Within r2SCAN+rVV10, C11H8ClN5O7 (P-1) is found to have an energy above hull of 513 meV/atom, a cohesive energy of 4.82 eV/atom and a density of 1.83 g/cm³.